crystal, functional, shortest bond from adsorbate C to surface Ru [Å], shortest bond from adsorbate O to surface Ru [Å], longest C-C bond length within the adsorbate [Å], C-O bond length within the adsorbate [Å]
CHCCHCCCHCO adsorbed on Ru(10-11), rev-vdW-DF2, 2.03, 2.09, 1.45, 1.31